Simulation summary

La2PtNi3 (R-3m) (on the lattice of Ca2PtNi3) was studied in r²SCAN, where its elastic constant C33 equals 242.1 GPa, its elastic constant C44 equals 49.81 GPa, its Poisson's ratio (Hill average) equals 0.360, its longitudinal speed of sound in a polycrystal equals 4.657 km/s, its transverse speed of sound in a polycrystal equals 2.176 km/s and its elastic Debye temperature equals 290.0 K.